crystal & symmetry & theory & result \\
\hline
Ta$_{4}$FeS$_{8}$ & F$\bar{4}$3m & DFT-HSE06 & largest local magnetic moment (spin contribution) 3.450 Bohr magnetons \\
MgHf & R$\bar{3}$m & DFT (LDA) & computed band gap 0.00 eV \\
TiSnSi$_{2}$O$_{8}$ & Pm & MACE-MPA-0 (machine-learned potential) & lowest zone-center optical phonon frequency (negative if imaginary) 118.1 1/cm \\
HfZrNiP & P21/m & MACE-MPA-0 (machine-learned potential) & volume 16.4 Å^3/atom \\